Computed values

Task: estimate the Boltzmann equation in PET-OMat, on a structure that the potential relaxed and DFT didn't result for ZnMnF6 (R-3) (temperature: 300).
Answer: mean LTC at room temperature (phonon Boltzmann equation, machine-learned force field) 4.04 W/mK, BTE-calculated κ_latt in the direction of easiest heat flow at room temperature (ML interatomic potential) 4.99 W/mK, lattice contribution to the thermal conductivity at room temperature, minimized over direction (Boltzmann equation, ML interatomic potential) 3.56 W/mK, κph anisotropy ratio (max/min, 300 K, MLFF + BTE) 1.40, isotopically pure mean κL at room temperature (MLIP, BTE) 4.04 W/mK and avg. phonon linewidth/frequency (300 K, BTE, ML potential) 3.47 %

Task: estimate the Boltzmann equation in PET-OMat, on a structure that the potential relaxed and DFT didn't result for BaFe2O4 (barium monoferrite) (P21, #4) (temperature: 300).
Answer: mean LTC at room temperature (phonon Boltzmann equation, machine-learned force field) 1.11 W/mK, BTE-calculated κ_latt in the direction of easiest heat flow at room temperature (ML interatomic potential) 1.19 W/mK, lattice contribution to the thermal conductivity at room temperature, minimized over direction (Boltzmann equation, ML interatomic potential) 1.06 W/mK, κph anisotropy ratio (max/min, 300 K, MLFF + BTE) 1.12, isotopically pure mean κL at room temperature (MLIP, BTE) 1.11 W/mK and avg. phonon linewidth/frequency (300 K, BTE, ML potential) 4.59 %